When the reaction O-Si(SiCl3)(OH)2* + H2O → O-Si(OH)3* + SiHCl3 (co-reactant's ligand exchange; following O-H* + Si2Cl6 → O-Si(SiCl3)Cl2* + HCl and then O-Si(SiCl3)Cl2* + H2O → O-Si(SiCl3)Cl(OH)* + HCl and then O-Si(SiCl3)Cl(OH)* + H2O → O-Si(SiCl3)(OH)2* + HCl; the grafted Si is bonded to one O of the surface; SiCl3 = trichlorosilyl) on α-cristobalite SiO₂(101) with a single-silanol surface concentration of 4.9 × 10¹⁴ cm⁻² (1.63 nm² surface cell) is calculated with transition-state theory on r²SCAN+rVV10 (remark: this method missed its lab check on barriers; a higher saddle may lie on the way), the log10 of the rate of crossing the barrier in s⁻¹ (from the gas at 1 Torr, per free site, 100 °C) is -3.9, the log10 of the rate of crossing the barrier in s⁻¹ (from the gas at 1 Torr, per free site, 200 °C) is -2.8, the log10 of the rate of crossing the barrier in s⁻¹ (from the gas at 1 Torr, per free site, 300 °C) is -2.1, the log10 of the rate of crossing the barrier in s⁻¹ (from the gas at 1 Torr, per free site, 400 °C) is -1.7, the log10 of the rate constant of crossing the barrier in s⁻¹ (from the adsorbed state, 100 °C) is -3.2 and the log10 of the rate constant of crossing the barrier in s⁻¹ (from the adsorbed state, 200 °C) is -0.1.
When the reaction Cr(CO)6 → Cr(CO)5* + CO (neutral ligand's displacement) on β-Si₃N₄(0001) with mixed NH₂ (6.0 per nm²) and NH (6.0 per nm²) termination (surface cell area 1.50 nm²) is calculated with transition-state theory on HSE06-D3(BJ)//r²SCAN+rVV10 (remark: not checked against measurements), the log10 of the rate of crossing the barrier in s⁻¹ (from the gas at 1 Torr, per free site, 100 °C) is -13.7, the log10 of the rate of crossing the barrier in s⁻¹ (from the gas at 1 Torr, per free site, 200 °C) is -10.5, the log10 of the rate of crossing the barrier in s⁻¹ (from the gas at 1 Torr, per free site, 300 °C) is -8.3, the log10 of the rate of crossing the barrier in s⁻¹ (from the gas at 1 Torr, per free site, 400 °C) is -6.8, the log10 of the rate constant of crossing the barrier in s⁻¹ (from the adsorbed state, 100 °C) is -7.9 and the log10 of the rate constant of crossing the barrier in s⁻¹ (from the adsorbed state, 200 °C) is -3.5.
We ran transition-state theory on HSE06-D3(BJ)//r²SCAN+rVV10 on the etch step (*Ge)2(*SiH)Ge• + CH3Cl(g) → (*Ge)2(*SiH)GeCl + CH3(g) (the dangling bond taking Cl from CH3Cl) on (2×1) Si₀.₅Ge₀.₅(100) with one hydrogen atom chemisorbed on each atom of the surface dimers (1.22 nm² supercell) (remark: this method missed its lab check on barriers; one random arrangement of the alloy; semilocal DFT tends to lower or remove radicals' barriers) and found that its log10 of the rate of crossing the barrier in s⁻¹ (from the gas at 1 Torr, per free site, 25 °C) is -2.2, its log10 of the rate of crossing the barrier in s⁻¹ (from the gas at 1 Torr, per free site, 250 °C) is 0.4, its log10 of the rate of crossing the barrier in s⁻¹ (from the gas at 1 Torr, per free site, 600 °C) is 2.0, its log10 of the rate constant of crossing the barrier in s⁻¹ (from the adsorbed state, 25 °C) is 2.9, its log10 of the rate constant of crossing the barrier in s⁻¹ (from the adsorbed state, 250 °C) is 7.2 and its log10 of the rate constant of crossing the barrier in s⁻¹ (from the adsorbed state, 600 °C) is 9.5.
When the etch step (*Ge)GeH2Cl + HF(g) → *GeH + GeH2ClF(g) (HF breaking the last Ge-Ge back bond) on H-covered Ge(111) with one adatom bound to each topmost Ge (1.25 nm² supercell) is calculated with transition-state theory on r²SCAN+rVV10 (remark: this method missed its lab check on barriers), the log10 of the rate of crossing the barrier in s⁻¹ (from the gas at 1 Torr, per free site, 25 °C) is -22.9, the log10 of the rate of crossing the barrier in s⁻¹ (from the gas at 1 Torr, per free site, 250 °C) is -11.8, the log10 of the rate of crossing the barrier in s⁻¹ (from the gas at 1 Torr, per free site, 600 °C) is -5.8, the log10 of the rate constant of crossing the barrier in s⁻¹ (from the adsorbed state, 25 °C) is -18.6, the log10 of the rate constant of crossing the barrier in s⁻¹ (from the adsorbed state, 250 °C) is -5.5 and the log10 of the rate constant of crossing the barrier in s⁻¹ (from the adsorbed state, 600 °C) is 1.4.
We ran transition-state theory on RPBE//r²SCAN+rVV10 on the reaction O-Zr(NMe2)3* + H2O → O-Zr(NMe2)2(OH)* + HNMe2 (co-reactant's ligand exchange; following O-H* + Zr(NMe2)4 → O-Zr(NMe2)3* + HNMe2; the grafted Zr is bonded to two O and one OH of the surface) on hydroxylated monoclinic HfO₂(001), with 7.6 bridging OH per nm² (1.06 nm² surface cell) (remark: r2SCAN+rVV10 missed its lab check on barriers; a higher saddle may lie on the way; a lower path may exist; the barrier may be largely the molecule's release from another site) and found that its log10 of the rate of crossing the barrier in s⁻¹ (from the gas at 1 Torr, per free site, 100 °C) is -9.3, its log10 of the rate of crossing the barrier in s⁻¹ (from the gas at 1 Torr, per free site, 200 °C) is -6.9, its log10 of the rate of crossing the barrier in s⁻¹ (from the gas at 1 Torr, per free site, 300 °C) is -5.4 and its log10 of the rate of crossing the barrier in s⁻¹ (from the gas at 1 Torr, per free site, 400 °C) is -4.2.
We ran transition-state theory on r²SCAN+rVV10 on the reaction O-H* + ZrCl4 → O-ZrCl3* + HCl (first ligand exchange) on chlorinated α-Al₂O₃(0001) (5.1 nm⁻² terminal Cl, 5.1 nm⁻² bridging OH) (1.37 nm² surface cell) (remark: this method missed its lab check on barriers) and found that its log10 of the rate of crossing the barrier in s⁻¹ (from the gas at 1 Torr, per free site, 100 °C) is -20.5, its log10 of the rate of crossing the barrier in s⁻¹ (from the gas at 1 Torr, per free site, 200 °C) is -16.1, its log10 of the rate of crossing the barrier in s⁻¹ (from the gas at 1 Torr, per free site, 300 °C) is -13.2, its log10 of the rate of crossing the barrier in s⁻¹ (from the gas at 1 Torr, per free site, 400 °C) is -11.1, its log10 of the rate constant of crossing the barrier in s⁻¹ (from the adsorbed state, 100 °C) is -13.0 and its log10 of the rate constant of crossing the barrier in s⁻¹ (from the adsorbed state, 200 °C) is -7.7.
When the etch step (*Si)2(*SiI)SiI + H2O(g) → (*Si)2(*SiI)Si(OH) + HI(g) (H2O replacing I) on Si(100)-(2×1):I with one I per dimer atom (1.18 nm² supercell) is calculated with transition-state theory on HSE06-D3(BJ)//r²SCAN+rVV10 with a ωB97M-V cluster correction (remark: r2SCAN+rVV10 missed its lab check on barriers; a higher saddle may lie on the way; includes the strain of a crowded layer), the log10 of the rate of crossing the barrier in s⁻¹ (from the gas at 1 Torr, per free site, 25 °C) is -14.1, the log10 of the rate of crossing the barrier in s⁻¹ (from the gas at 1 Torr, per free site, 250 °C) is -7.5, the log10 of the rate of crossing the barrier in s⁻¹ (from the gas at 1 Torr, per free site, 600 °C) is -3.9 and the log10 of the rate constant of crossing the barrier in s⁻¹ (from the adsorbed state, 25 °C) is -8.2.
We ran transition-state theory on HSE06-D3(BJ)//r²SCAN+rVV10 on the reaction CH4(g) + H* → CH3* + H2(g) (exchange with a surface group; the two bonds swap partners) at a surface Si atom on H-terminated 3C-SiC(001)-(2×1) (surface cell area 1.52 nm²) (remark: not checked against measurements) and found that its log10 of the rate of crossing the barrier in s⁻¹ (from the gas at 1 Torr, per free site, 1100 °C) is -7.9, its log10 of the rate of crossing the barrier in s⁻¹ (from the gas at 1 Torr, per free site, 1350 °C) is -6.0 and its log10 of the rate of crossing the barrier in s⁻¹ (from the gas at 1 Torr, per free site, 1600 °C) is -4.7.
When the reaction AsH3(g) → AsH2* + H* (dissociative adsorption; AsH2 goes to the Ga rest atom and H to the Ga adatom) at an adatom and the nearest rest atom (bare Ga and bare Ga) on clean GaN(0001)-2×2 with Ga adatoms (1.05 nm² cell) is calculated with transition-state theory on rev-vdW-DF2//r²SCAN+rVV10 (remark: r2SCAN+rVV10 missed its lab check on barriers), the log10 of the rate of crossing the barrier in s⁻¹ (from the gas at 1 Torr, per free site, 700 °C) is 3.8, the log10 of the rate of crossing the barrier in s⁻¹ (from the gas at 1 Torr, per free site, 900 °C) is 3.7, the log10 of the rate of crossing the barrier in s⁻¹ (from the gas at 1 Torr, per free site, 1100 °C) is 3.6, the log10 of the rate constant of crossing the barrier in s⁻¹ (from the adsorbed state, 700 °C) is 10.6, the log10 of the rate constant of crossing the barrier in s⁻¹ (from the adsorbed state, 900 °C) is 11.0 and the log10 of the rate constant of crossing the barrier in s⁻¹ (from the adsorbed state, 1100 °C) is 11.3.
We ran transition-state theory on ωB97M-V//r²SCAN+rVV10 on the reaction PH3(g) → PH2* + H* (dissociative adsorption) at two neighbouring top atoms (bare C and bare C) on otherwise H-covered diamond(111) (0.88 nm² cell) (remark: r2SCAN+rVV10 missed its lab check on barriers; a spin crossing wasn't calculated; a structure isn't fully relaxed; its electronic state is in doubt) and found that its log10 of the rate of crossing the barrier in s⁻¹ (from the gas at 1 Torr, per free site, 700 °C) is 4.0, its log10 of the rate of crossing the barrier in s⁻¹ (from the gas at 1 Torr, per free site, 900 °C) is 4.0 and its log10 of the rate of crossing the barrier in s⁻¹ (from the gas at 1 Torr, per free site, 1100 °C) is 4.0.